Simulation summary

Crystal, Space group, Functional, Magnetic moment per atom [μB/atom]
HfVPtS6, #156, DFT (LDA), 0.12
CuC4N2H4Cl2, #12, r²SCAN+D4, 0.08